compound, space group, theory, RPA total-energy difference with respect to the other phase (positive if this one is higher) [meV/atom]
alpha-NaAlO2, R-3m, the RPA on two polymorphs (on r2SCAN's orbitals), 21